First-principles data

* Ca₇SrN₄H₄ (space group R3m, rhombohedral): r2SCAN meta-GGA theoretical band gap 1.9 eV
* Mo4WAl (space group C2/m): r2SCAN meta-GGA mean distance from Mo to its 8 nearest neighbours 2.709 Å, mean distance from W to its 8 nearest neighbours 2.732 Å
* LaNi2Zn5 (space group Immm): mBEEF density of states within about 0.2 eV of the Fermi level 0.516 states/eV per atom
* Al2PAs (space group I-42d), (110) surface, 9.8 Å film: r2SCAN+D3(BJ)-ATM electron affinity 4.5 eV